Computed values

crystal; space group; system; method; result
HgCdMg2Te4; P3m1, #156; -2% biaxial strain in the (0001) plane; SevenNet-l3i5+D3(BJ) (machine-learned potential); "strain energy E_s 5.154 meV atom⁻¹; average of the two in-plane principal stresses (tension taken as positive) -1.240 GPa"
Al4In2N5P; P3m1, #156; -; BEEF-vdW; electronic density of states near the Fermi level (within about 0.4 eV) 0.049 states/eV per atom